| Crystal | System | Theory | Remark | Fermi level, counted upwards from the conduction band minimum, at which the ion takes two electrons and parts into a neutral O vacancy and a distant ion (charge +1) [eV] |
|---|---|---|---|---|
| Cl_O in a-InGaZnO4 | threefold O site in the pristine host, with Ga at 1.86 Å, Zn at 1.97 Å and In at 2.21 Å | HISS | a learned potential made the glass; not checked against measurements; one site in one model; includes a lasting rearrangement of the glass | 0.20 |